* Sr2NbN3 (space group C2/c), +2% biaxial strain in the (001) plane, other dimensions held: PBEsol total energy per atom referenced to zero strain 7.243 meV per atom, half-trace of the in-plane stress tensor (compression negative) 3.343 GPa